Within r²SCAN, rhombohedral TiWC₂ in R3̄m is found to have a σ_abs/V for a small spherical nanoparticle in water at λ = 400–700 nm of 16 μm²/μm³ and a σ_abs/V for a small spherical nanoparticle in water at λ = 700–1350 nm of 5.7 μm²/μm³.